- NaYS2 in R-3m, (11-20) surface, 9.8 Å film: PBE calculated smallest valence-to-conduction band gap at the same k-point 1.873 eV